Compound; System; Theory; Remark; Mean distance from Al to 3 O neighbours (for the defect's Al) [Å]
alpha-Al2O3; point defect Al_i, C1 geometry, q = -1; HSE06 at r2SCAN's lattice; the structure may be metastable in r2SCAN; 1.906